Simulation summary

2H-LiTaS2
functional: DFT (r2SCAN)
energy above hull: 0.0 meV/atom
cohesive energy: 5.31 eV/atom
density: 6.68 g/cm³
formation energy with spin-orbit coupling: -1.441 eV/atom

ThH2S (Pmmn, orthorhombic)
functional: DFT (r2SCAN)
distance to the next valence band: 0.54 eV

cesium plutonium selenide (Cs2Pu3Se6) (C2/m, monoclinic)
functional: r²SCAN+rVV10
theoretical band gap: 0.00 eV

CsKSnSe2S (C2/m, monoclinic)
functional: r²SCAN+rVV10
electron effective mass: 0.58 electron masses

titanium tantalum niobium boride (TiTa2Nb2B6) (Cmmm, orthorhombic)
functional: DFT (r2SCAN)
electrons per atom (filled shells, B 2p): 2.5
band centre from the Fermi level (filled shells, B 2p): -4.88 eV

Mg2Pt9Au (P4/mmm)
functional: DFT (r2SCAN)
volume: 15.4 Å³ per atom

La2(C4O4)(SO4)2·4H2O (P21/c, monoclinic)
functional: r²SCAN+rVV10
distance to the next valence band: 0.00 eV

intermetallic Sr2Pd2Sn3 (C2/m, monoclinic)
functional: DFT (r2SCAN)
elastic constant (C46): -3.3 GPa

strontium platinum zinc germanide (Sr2Pt3ZnGe4) (P-4m2, tetragonal)
functional: DFT (r2SCAN)
reflectance (450 nm): 52 %
reflectance (550 nm): 50 %
reflectance (633 nm): 58 %
reflectance (650 nm): 58 %

FeRh3Ga2 (P4/mmm)
functional: DFT (r2SCAN)
unscreened plasma energy of free electrons: 4.29 eV
least unscreened plasma energy over polarisations: 3.75 eV
lowest plasmon: 19.24 eV
sunlight absorbed by an opaque piece: 47 %
daylight through a 10 nm film: 19 %
width of hyperbolic range: 0.00 eV

C14H14O5 (P-1, triclinic)
functional: r²SCAN+rVV10
electrons per atom (filled shells, C 2p): 2.7
band centre from the valence band top (filled shells, C 2p): -4.92 eV
electrons per atom (filled shells, H 1s): 0.7
band centre from the valence band top (filled shells, H 1s): -5.14 eV
electrons per atom (filled shells, O 2p): 4.4
band centre from the valence band top (filled shells, O 2p): -4.17 eV

intermetallic BaSr3Ni (Pm-3m, cubic)
functional: DFT (r2SCAN)
electrons per atom (filled shells, Ba 5p): 6.0
band centre from the Fermi level (filled shells, Ba 5p): -14.93 eV
electrons per atom (filled shells, Ni 3d): 9.2
band centre from the Fermi level (filled shells, Ni 3d): -1.30 eV

Nb5As3 (Pnma)
functional: DFT (r2SCAN)
unscreened plasma energy of free electrons: 1.92 eV
least unscreened plasma energy over polarisations: 1.67 eV
lowest plasmon: 20.92 eV
sunlight absorbed by an opaque piece: 41 %
daylight through a 10 nm film: 22 %
width of hyperbolic range: 0.00 eV

LaCuMnSe3 (P21/m)
functional: DFT (r2SCAN)
electrons per atom (filled shells, La 5d): 1.8
electrons per atom (filled shells, La 4f): 0.2
band centre from the valence band top (filled shells, La 4f): -1.73 eV
electrons per atom (filled shells, Cu 3d): 9.7
band centre from the valence band top (filled shells, Cu 3d): -2.16 eV
electrons per atom (filled shells, Mn 3d): 5.3

intermetallic VPd5Pt4 (C2/m, monoclinic)
functional: DFT (r2SCAN)
largest spin moment within a sphere: 1.17 μB

intermetallic La8Zn2Ga (C2/m, monoclinic)
functional: DFT (r2SCAN)
interband ε2 (3 eV): 9.3
interband ε2 (5 eV): 4.6